When SiO2 (amorphous) is measured, the ionisation energy is 9.4 eV. At the HSE06@PBE level, the (0001) surface plane of low quartz (SiO<sub>2</sub>) (t<sub>film</sub> = 5.5 Å) shows an ionisation energy of 9.67 eV. According to HSE, ordered Cs<sub>0.25</sub>K<sub>0.75</sub>I<sub>0.25</sub>Br<sub>0.75</sub> (Pm-3m) has a computed maximum gap around the Fermi energy of 5.260 eV and a computed energy gap between occupied and unoccupied states of 5.260 eV. According to GGA-PBE, a scandium-for-tantalum substitution (Sc<sub>Ta</sub>) in TaRe (Cmmm) (on 1 of 16 sublattice sites) has a density of states within about 0.4 eV of the Fermi energy of 0.495 states/eV per atom. At the PET-OMat-S (machine-learned potential) level, CuAgTl<sub>2</sub>Sn<sub>4</sub>P<sub>8</sub> (C2) shows a volume per atom of 25.4 Å³ per atom. According to GGA-PBEsol, an ordered In<sub>0.5</sub>Ga<sub>0.5</sub>P(100) slab (Pmn2<sub>1</sub>) (t<sub>film</sub> = 4.0 Å) has an average nearest-neighbor distance of 2.345 Å, a film thickness (nucleus to nucleus) of 2.531 Å and a minimum atomic pair distance r<sub>min</sub> of 2.289 Å. At the GGA-PBE level, a Pb<sub>3</sub>S<sub>2</sub>Se(100) slab (C2/m) (t<sub>film</sub> = 12.9 Å) shows an average nearest-neighbor distance of 2.823 Å, a film thickness (nucleus to nucleus) of 11.01 Å and a minimum atomic pair distance r<sub>min</sub> of 2.777 Å. According to LDA, a PdNiAl<sub>3</sub>(11-20) slab (P3m1) (t<sub>film</sub> = 8.1 Å) has a density of states within about 0.2 eV of the Fermi energy of 0.387 states/eV per atom. At the LDA level, CoNiAl<sub>2</sub> (P4/mmm) shows a density of states within about 0.2 eV of the Fermi energy of 0.596 states/eV per atom. According to PBE+D3(BJ), a LiSi<sub>2</sub>N<sub>3</sub>(110) slab (Cmc2<sub>1</sub>) (t<sub>film</sub> = 9.1 Å) has an electron affinity χ of 1.86 eV. According to MACE-MPA-0 (machine-learned potential), ordered NiGe<sub>0.5</sub>Si<sub>0.5</sub> (P2<sub>1</sub>/m) has a volume per atom of 12.9 Å³ per atom. According to PBE0@PBE, a sheet of La<sub>2</sub>GeBr<sub>2</sub> (R-3m) (thickness 1 layer) has an electron affinity χ of 3.76 eV. At the optB88-vdW level, a zinc-blende Si<sub>0.5</sub>Ge<sub>0.5</sub>(110) slab (F-43m) (hydrogen-terminated film, 9.8 Å thick) shows an electron affinity χ of 3.42 eV. According to GGA-PBEsol, the (001) surface of BaNi2As2 (C2/m) (11.7 Å film) has a density of states within about 0.2 eV of the Fermi energy of 0.690 states/eV per atom. According to r²SCAN, CeAgZnAs<sub>2</sub> (P3m1) has a largest local magnetic moment (spin contribution) of 0.956 Bohr magnetons. At the HSE06@PBE level, a sulfur-for-oxygen substitution (S<sub>O</sub>) (next to 2 Al and 2 In) in InAlO<sub>3</sub> (R32) (on 1 of 24 sublattice sites) shows a computed maximum gap around the Fermi energy of 3.419 eV and a computed energy gap between occupied and unoccupied states of 3.419 eV. At the PET-MAD-S 1.6 (machine-learned potential) level, the (11-20) surface of HfZrC2 (R-3m) (8.2 Å film) shows a surface energy σ of 3.66 J/m^2. According to HSE, a sheet of BiSbSeTe<sub>2</sub> has an ionisation energy of 5.50 eV. According to r²SCAN, Ga substituting for Al (site 4 of 5) in WMoAl10 (P312) (1 in 40) has a density of states within about 0.4 eV of the Fermi energy of 0.178 states/eV per atom. According to HSE06@PBE, a Te<sub>8</sub>S(100) slab (C2) (t<sub>film</sub> = 7.4 Å) has a computed band gap E<sub>g</sub> of 1.25 eV. According to PBE+D3(BJ), the neutral bismuth vacancy (V<sub>Bi</sub>) (5-fold site) in Bi<sub>2</sub>SO<sub>5</sub> (Aem2) (32-atom supercell, referenced to the pure elements) (remark: doubtful) has an E<sub>f</sub> of 6.43 eV. At the r²SCAN level, a sheet of Sn<sub>3</sub>S<sub>2</sub>Se<sub>4</sub> (R3) (thickness 1 layer) (remark: doubtful: it includes the strain energy of another functional's geometry) shows an E<sub>f</sub> of -0.44 eV/atom. According to GGA-PBEsol, a PtPdSi<sub>2</sub>(100) slab (Pmn2<sub>1</sub>) (t<sub>film</sub> = 10.6 Å) has a surface energy σ of 1.66 J/m^2. According to GGA-PBE, a lithium-for-nickel substitution (Li<sub>Ni</sub>) in IrCo<sub>2</sub>Ni (P3m1) (11.1% Li doping) has a density of states within about 0.4 eV of the Fermi energy of 1.199 states/eV per atom, a DOS spin polarization near E<sub>F</sub> of -27.95 %, a total spin moment per cell of 37.62 Bohr magnetons and a largest local magnetic moment (spin contribution) of 1.744 Bohr magnetons. At the vdW-DF-cx level, a sheet of MnFeSSe (Pmm2) (1 layer) (remark: doubtful) shows a density of states within about 0.2 eV of the Fermi energy of 0.989 states/eV per atom, a DOS spin polarization near E<sub>F</sub> of -57.06 % and a largest local magnetic moment (spin contribution) of 1.252 Bohr magnetons. At the GGA-PBEsol level, MgBe<sub>2</sub>PN (C2/m) shows a mixing enthalpy with respect to P-3m1 MgBe<sub>2</sub>N<sub>2</sub> and P-3m1 MgBe<sub>2</sub>P<sub>2</sub> of 236.0 meV atom⁻¹. According to WC, the neutral gold vacancy (V<sub>Au</sub>) in AuCd (R-3m) (32 atoms/cell) has a density of states within about 0.4 eV of the Fermi energy of 0.288 states/eV per atom. At the SevenNet-l3i5 (machine-learned potential) level, ZnInAlO<sub>4</sub> (R3m) shows a volume per atom of 11.6 Å³ per atom. At the GGA-PBEsol level, Al<sub>6</sub>PSb<sub>4</sub>As (Pm) shows a hole effective mass m<sub>h</sub>* harmonically averaged over directions of 0.201 m_0 and a mixing enthalpy with respect to Pm Al<sub>6</sub>PAs<sub>5</sub> and Pm Al<sub>6</sub>PSb<sub>5</sub> of 15.33 meV atom⁻¹. According to GGA-PBEsol, TaRuCo<sub>2</sub> (P4/mmm) has a density of states within about 0.4 eV of the Fermi energy of 1.063 states/eV per atom. At the PET-OMat-S (machine-learned potential) level, Si<sub>6</sub>GeC<sub>3</sub>Sn<sub>2</sub> (Cm) (remark: doubtful: the cell and its end members may not have kept one structure) shows a mixing enthalpy with respect to Cm Si<sub>3</sub>Ge<sub>2</sub>Sn and Cm Si<sub>3</sub>C<sub>2</sub>Sn of -85.01 meV atom⁻¹. In experiments on Te (P3121), the work function is 4.73 eV (approximate, photoelectric threshold). At the r²SCAN level, a Te-I(0001) slab (t<sub>film</sub> = 10.0 Å) shows a workfunction of 4.67 eV. At the GGA-PBEsol level, the (001) surface of rock-salt YSe (Fm-3m) (17.1 Å film) shows an average nearest-neighbor distance of 2.784 Å, a film thickness (nucleus to nucleus) of 14.65 Å and a minimum atomic pair distance r<sub>min</sub> of 2.691 Å.